HSE06 run on B3 AlP, Co replacing Al finished: shortest Co–P separation, defect charge +1 = 2.32 angstrom, Co displacement from the ideal lattice site, charge state +1 = 0.01 angstrom, shortest Co–P separation, defect charge 0 = 2.34 angstrom, Co displacement from the ideal lattice site, charge state 0 = 0.01 angstrom, shortest Co–P separation, defect charge -1 = 2.34 angstrom, Co displacement from the ideal lattice site, charge state -1 = 0.02 angstrom